orthorhombic AuGaTeSe in I212121; PET-OMat-S (machine-learned potential) (remark: doubtful: the cell and its end members may not have kept one structure); mixing enthalpy with respect to I-42d AuGaTe2 and I-42d AuGaSe2 13.11 meV/atom